Crystal, Symmetry, Functional, Density [g/cm³], Mean distance to the nearest neighbour [Å], Lattice constant a [Å], Mean distance from the Li site to its 12 nearest neighbours [Å]
cubic perovskite LiWO₃, "Pm-3m, cubic", PBEsol, 6.862, 2.093, 3.866, 2.734